formula	space group	system	method	remark	result
zinc blende gallium monoarsenide	-	silicon replacing arsenic complexed with a gallium antisite on the arsenic site (Si_{As}–Ga_{As}), charge -1, atom: Ga with 4 Ga at 2.37 to 2.82 Å, part of the defect	r2SCAN	-	ground-state q_Bader(Ga) 0.01 e
O-substituted 2H-MoSe₂ (P63/mmc, 2.08% of Se replaced, N_O = 6.7×10²⁰ cm⁻³)	-	ordered uncharged dopants in a bulk layered crystal, r2SCAN+rVV10-optimized lattice of the undoped material, spin-orbit effects ignored	r2SCAN on r2SCAN+rVV10 geometries	the same calculation in HSE06 missed its lab check	calculated energy gap change due to doping, between the band edges of host character -0.011 eV
gas-phase reaction MoBr₄ + H₂O₂ → Mo(OOH)Br₃ + HBr	-	-	ωB97M-V//ωB97X-D3(BJ)	this method missed its lab check on transition metals' reaction enthalpies	enthalpy of reaction at 298 K -0.7 kJ/mol; Gibbs free energy of reaction at 100 °C and 1 bar -0.7 kJ/mol; Gibbs free energy of reaction at 200 °C and 1 bar -1.3 kJ/mol; Gibbs free energy of reaction at 300 °C and 1 bar -2.2 kJ/mol; Gibbs free energy of reaction at 400 °C and 1 bar -3.3 kJ/mol
wurtzite AlN	P63mc	Ga on Al's site next to a vacancy of N, charge +2, spin 1/2, about Cs symmetry, nucleus: Al with 4 N at 1.87 to 1.91 Å, 3.02 Å from the atom with the most spin, mean of 2 alike	r2SCAN on HSE06 geometries	rough, as it's sensitive to the k-mesh; the isotropic part lacks core polarization	²⁷Al isotropic hyperfine coupling constant 9.86 MHz; ²⁷Al dipolar hyperfine coupling b (A∥ = a_iso + 2b) 0.75 MHz
amorphous SiO2 on amorphous InGaZnO4 (model 2)	-	O atom (bonded to 1 H at 0.97 Å, 1 Si at 1.69 Å and 1 In at 2.25 Å; bonded to the added H; 0.8 Å into the amorphous SiO2 from the interface) at N on O's site with added H (charge +5; spin moment 1 μB; 0.9 Å into the amorphous InGaZnO4 from the interface) in a stack	PBEsol ΔSCF on HSE06 geometries	atoms' shifts narrowly missed their lab check; one small model of the interface; includes a wider rearrangement of the stack; an unsure alignment; atoms move off their sites; includes this model's interface dipole	O 1s ΔBE (initial-state part, ref. mean BE inside a-InGaZnO₄ without the defect) 2.21 eV; final-state term in ΔEB(O 1s), taking the interior mean of the defect-free amorphous InGaZnO₄ as zero 1.56 eV
titanium monoaluminide (TiAl)	P4/mmm, no. 123	diffusion of interstitial bromine, direction of minimum diffusivity, lying in the (001) plane	r2SCAN+rVV10 + harmonic transition-state theory on rescaled r2SCAN geometries and vibrations	not checked against measurements; run without spin, though r2SCAN would give the crystal moments; most of the impurity would be trapped at vacancies, so a measured diffusivity would be lower	common logarithm of the diffusion constant in m² s⁻¹ at 100 °C -29.4; common logarithm of the diffusion constant in m² s⁻¹ at 400 °C -19.0; common logarithm of the diffusion constant in m² s⁻¹ at 800 °C -14.1; Arrhenius activation energy Ea of diffusion at 400 °C 1.74 eV; log₁₀[D₀/(m² s⁻¹)] at 400 °C -5.9
4H-SiC	P63mc	Mg on Si's site next to Ti on Si's site, in its lowest form at each charge	HSE06	the spin is unsure; not checked against measurements	relaxation volume ΔV_rel of the 0 charge state 12.8 Å³; formation energy sensitivity to equibiaxial tensile strain in the (001) plane for the defect with charge 0, ∂E_form/∂ε -348 meV/%; strain derivative of the defect formation energy for uniaxial stress along [100] (tensile strain positive), charge state 0, minimum over defect orientations -160 meV/%; rate of change of the formation energy with uniaxial-stress tensile strain along [100], q = 0, highest value over orientations -118 meV/%
PtSSe (Se-Pt-S from the bottom) on HfS₂ bilayer sliding from AbC AcB to AbC BaC stacking	-	bottom-up stacking notation, uppercase anions, strained into a commensurate 1×1 cell	r2SCAN+rVV10	not checked against measurements	interlayer adhesion energy in AbC AcB stacking 17.82 meV/Å²; barrier height for sliding out of AbC AcB stacking 22.18 meV per unit cell; sliding energy barrier per unit area, starting from AbC AcB stacking 1.958 meV/Å²; barrier height for sliding out of AbC BaC stacking 6.02 meV per unit cell; maximum interlayer shear stress for sliding out of AbC AcB stacking 396 MPa
the aqueous cleavage of the Si-O bond of Si(OH)F2-OSiH3 (a cluster model of SiO2) by H3PO4	-	2 further explicit waters, etchant at 1 mol/L, associative path	ωB97M-V/C-PCM//B3LYP-D4	this method missed its lab check	Gibbs free energy barrier at 25 °C (largest rise from the reactants or any preceding minimum) 48.2 kJ/mol; log10 of the pseudo-first-order Eyring rate constant per bond in s⁻¹ at 25 °C and 1 mol/L etchant 4.3
amorphous SiO2 with 4.1 F per nm²	-	etch step (*O)SiF3 + HF(g) + NH3(g) → *OH + NH3(g) + SiF4(g) (HF breaking the last Si-O back bond, with NH3 as the proton's relay; once the site has reacted with 2 HF), at the Si that starts bonded to F at 1.56, F at 1.57, F at 1.57 and O at 1.60 Å, whose 1.60 Å bond breaks, 1.45 nm² cell	HSE06-D3(BJ)//r2SCAN+rVV10	one edge is a state of the slab's back; one patch of a glass that a learned potential made; one site of one small amorphous model; the saddle covers only a later part of the step; the surface is metastable, as it has a lower form	calculated energy gap Eg of the thin slab with its surface states at the transition state 7.13 eV
O-adsorbed Pd(111) (θ = 11.4 O/nm², initially adsorbate-free surface)	-	reaction 1/2 O2(g) → O(surface), simulation cell with a 0.79 nm² cross-section parallel to the surface	RPBE//r2SCAN+rVV10	r2SCAN+rVV10 missed its lab check; a rebuilt layer, which a real surface needn't reach; its electronic state is in doubt; r2SCAN+rVV10's magnetism here may be an artefact	average reaction energy from zero to this coverage -0.36 eV; mean energy of reaction for raising the coverage from 7.6 per nm² to this value 0.00 eV
the aqueous cleavage of the Si-O bond of Si(OH)3-OSO2OH (a cluster model of SiO2 in sulfuric acid) by water (helped by NH3)	-	3 further explicit waters, etchant at 1 mol/L, an alternative to the lowest path found, associative path	r2SCAN-D4/SMD//B3LYP-D4	this method missed its lab check	Gibbs free energy barrier at 25 °C (largest rise from the reactants or any preceding minimum) 35.1 kJ/mol
α-Al2O3	R-3c	interstitial Ti	r2SCAN with HSE06 band edges	a lower state may be missing; a charge may not be stable	lowest stable defect charge state -2 e
single Ag impurity atom in a borosilicate glass of composition four B to 15 Si	-	Fermi level in the centre of the gap	HSE06 on r2SCAN geometries	not checked against measurements; the glass is a bond-switching model	preferred charge state 1 e
Si2H6 adsorbed on Mo(321) precovered with 6.3 I per nm²	-	1.11 nm² cell	r2SCAN+rVV10//rev-vdW-DF2	the same calculation in rev-vdW-DF2 missed its lab check on clean surfaces; the layer rearranges into a higher form than its reference, and a lower one may exist; an adsorbate has partly split; an adsorbed state may be short-lived; it may split as it lands	E_ads (negative if bound) -1.91 eV; change in adsorption energy relative to the clean surface (positive = weaker binding) 1.26 eV
SiO₂-covered Si₃N₄	-	N atom (bonded to 1 N at 1.45 Å and 2 Si at 1.69 to 1.73 Å; 2.6 Å from the defect's centre; 5.2 Å into the amorphous Si3N4 from the interface) at interstitial O (charge 0; 2.9 Å into the amorphous Si3N4 from the interface) in a stack	HSE06 ΔSCF	atoms' shifts narrowly missed their lab check; one small model of the interface; atoms move off their sites	N 1s binding energy shift relative to the average inside the defect-free amorphous Si₃N₄ 1.17 eV
La₂O₃(0001) (hexagonal, hydroxylated, 10.0 OH/nm²)	-	C atom (in C12H29N3Ta; bonded to 2 H, N and C; 4.0 Å above the adsorbate-free surface's top heavy atom) of the adsorbed product of the step O-H* + Ta(NtBu)(NEt2)3 → O-Ta(NtBu)(NEt2)2* + HNEt2, coverage 0.83 × 10¹⁴ cm⁻²	PBEsol ΔSCF on r2SCAN+rVV10 geometries	its lab check passed, but had no case like this; one of several forms of this termination; the surface is metastable, as it has a lower form; the product may have lower forms; a little less sure, as it converged slowly	C 1s core-level binding energy (CLBE, from the surface's pre-adsorption vacuum level, aligned to one measured peak) 289.10 eV
zinc blende gallium monophosphide	-	oxygen replacing phosphorus complexed with nitrogen replacing phosphorus (O_{P}–N_{P}), charge 0, Cs symmetry, local vibrational mode: the 3rd highest of 5	r2SCAN	-	KE(defect N)/KE(mode) 0.87; fractional contribution to the mode kinetic energy from a Ga neighbour 2.06 Å away from the N of the defect 0.04; angle of the mode eigenvector to a ⟨111⟩ axis at the defect's nitrogen atom 3 degrees
amorphous In-Ga-O with In:Ga = 1:2	-	In atom (neighbours O at 2.06, 2.09, 2.09, 2.18, 2.40 and 2.53 Å; nearest metal Ga at 2.95 Å; 2.69 Å from the defect) at interstitial H (charge +1; as a hydroxyl; nearest metals Ga at 2.5 Å, In at 2.6 Å, Ga at 2.6 Å, In at 2.7 Å and In at 2.9 Å)	HSE06 ΔSCF on r2SCAN geometries	not checked against measurements; a learned potential made the glass; without the cell's charged background, about 0.2 eV higher per unit of positive charge	core-electron binding energy shift ΔCEBE of In 3d from the In mean in the defect-free film 0.58 eV
AuAl2	Fm-3m	free-standing 1.06 nm thick (110) film, 5 atomic layers, 300 K, current along [1-10]	PBEsol + non-self-consistent spin-orbit coupling on rescaled r2SCAN geometries	not checked against measurements	width-normalized ballistic conductance at ΔEF = -0.2 eV 8.68 G₀/nm; width-normalized ballistic conductance at ΔEF = -0.1 eV 9.03 G₀/nm; width-normalized ballistic conductance at ΔEF = +0.1 eV 7.65 G₀/nm; width-normalized ballistic conductance at ΔEF = +0.2 eV 7.45 G₀/nm
rock salt magnesium monoxide	-	interstitial hydrogen complexed with nitrogen replacing oxygen (Hᵢ–N_{O}), charge +1, spin 1/2, about Cs symmetry, nucleus: O with 6 Mg at 2.10 to 2.12 Å, 2.96 Å from the atom with the most spin, mean of 2 alike	HSE06	-	¹⁷O Fermi contact term -0.72 MHz; anisotropic ¹⁷O hyperfine coupling constant b (A∥ = a + 2b) -2.21 MHz; electric quadrupole interaction constant eQV_zz/h of O-17 0.30 MHz; asymmetry parameter η 0.65; Voronoi spin population of the atom 0.011 electrons; local p-channel spin population (PAW-sphere projection) 0.009 electrons
germanium-doped GaP (F-43m) with a dopant concentration of 7.7×10²⁰ atoms/cm³ (3.12% of the phosphorus replaced)	-	periodically repeated neutral dopants, lattice constants fixed at the undoped r2SCAN values, no SOC	LAK on r2SCAN geometries	the same calculation in HSE06 missed its lab check; the mass is rough, as the band is strongly mixed	m*_opt (holes) 0.496 m0; unscreened plasma energy ħω_p 1.46 eV
*TiI₄ → *TiI₃ + *I on the Si/Ti-terminated Ti₅Si₃(0001) facet	-	-	harmonic transition-state theory on r2SCAN+rVV10//rev-vdW-DF2	the same calculation in rev-vdW-DF2 missed its lab check on barriers; run without spin, with rev-vdW-DF2's change with spin added; the program warned about an electronic state; it probably has a faster way to split; no saddle, as the path falls straight to the products; further bonds break past the saddle	log10 of the forward rate coefficient in s⁻¹ at 200 °C 13.0; log10 of the forward rate coefficient in s⁻¹ at 300 °C 13.1; log10 of the forward rate coefficient in s⁻¹ at 400 °C 13.1; log10 of the reverse rate coefficient in s⁻¹ per surface site at 300 °C, for unit coverages of the reacting species -7.3
monoclinic ZrO2	P21/c	Cl on O's site next to interstitial H, charge -1, spin 1/2, on the O site with 3 Zr at a mean 2.09 Å, about C1 symmetry, nucleus: Zr with 7 O at 2.05 to 2.28 Å, 3.17 Å from the atom with the most spin	HSE06	not checked against measurements	⁹¹Zr quadrupole coupling constant CQ -8.91 MHz; asymmetry parameter η 0.32
H₂O(a) + I(a) → HI(a) + OH(a) on NiAl(100) (Al-terminated)	-	-	RPBE//rev-vdW-DF2	a lower minimum lies just before the saddle; no saddle was found on the path	barrier along the proposed path, relative to the separately adsorbed reactants 0.86 eV
clean InP(110)	-	band of the In-N stretch of N bonded to two C and In (mixed with the skeletal bend at N bonded to two C and In; one mode per cell) at the reacting site after the step SiMe3(NMe2) → SiMe3* + NMe2*, cell covering 1.5 square nanometres	r2SCAN+rVV10	the product may have lower forms	average bond length for the stretching mode 2.087 Å; interatomic force constant along the bond axis, from the Cartesian Hessian 10.9 eV/Å²; weight of the assigned motion in the band 42 %
bilayer of BiTeI (I-Bi-Te from the bottom) on BiTeI (Te-Bi-I from the bottom) in AbC AbC stacking	-	stacking sequence read from the bottom up, capital letters denote anions	r2SCAN+rVV10	not checked against measurements	vertical separation between the closest atomic planes of neighboring layers 3.354 Å; interlayer shear mode of rigid layers 10.4 cm-1; layer-breathing mode (LBM) frequency for rigid layers 20.7 cm-1
osmium monosilicide (OsSi)	Pm3̄m, no. 221	freestanding 0.44 nm (100) film, 3 atomic layers, Si-terminated on both sides, T = 300 K, transport along [010]	PBEsol on rescaled r2SCAN geometries	not checked against measurements	ballistic Landauer conductance per width 4.66 G₀/nm; ballistic conductance per unit cross-sectional area 0.820 ×10¹⁵ S/m²; Sharvin conductance per unit area relative to the bulk value 1.84; conductivity ratio σ/σ_bulk assuming equal, constant relaxation times 0.977
amorphous In-Ga-Zn-O (In:Ga:Zn = 4:1:1)	-	O atom (bonded to 3 In and 1 Zn; 3.75 Å from the defect) at two interstitial H from a split H2 (charge 0; as one H on metal and a hydroxyl; the metals nearest to either H are In at 1.8 Å, In at 2.6 Å, In at 2.6 Å, In at 2.6 Å and In at 2.7 Å)	LAK on r2SCAN geometries	such values missed their lab check; a learned potential made the glass	¹⁷O C_Q 1.56 MHz
the reaction HCOOH* → COOH* + H* on Ru(0001) precovered with 1.3 dmbd per nm²	-	1.59 nm² cell, dmbd: 2,3-dimethylbutadiene	harmonic transition-state theory on rev-vdW-DF2	this method missed its lab check on clean surfaces' barriers	log10 of the forward rate coefficient in s⁻¹ at 200 °C 10.5; log10 of the forward rate coefficient in s⁻¹ at 300 °C 10.8; log10 of the forward rate coefficient in s⁻¹ at 400 °C 11.1; log10 of the reverse rate coefficient in s⁻¹ per surface site at 300 °C, for unit coverages of the reacting species 2.2
M-phase (P21/c) ZrO₂ (001) film with 6 layers of metal ions and vacuum on both sides	-	(2×1) surface supercell, unpassivated, 2 Al_Zr + 1 V_O per 54 Å², dopants in the central layers	r2SCAN on r2SCAN+rVV10 geometries	not checked against measurements; the doped film is only metastable	Al solution energy referenced to α-Al2O3 and m-ZrO₂ 1.087 eV per Al; vacuum-level step change abs(ΔE_vac(doped) − ΔE_vac(undoped)) 0.01 eV
clean GaN(101̄0) surface	-	F atom (bonded to Ga of the surface) of the adsorbed product of the step WF6 → WF5* + F*, coverage 1.01 × 10¹⁴ cm⁻²	PBEsol ΔSCF on r2SCAN+rVV10 geometries	not checked against measurements; the product may have lower forms	F 1s core-electron binding energy shift (ΔCEBE) relative to F bound to W in an isolated WF₆ molecule -4.49 eV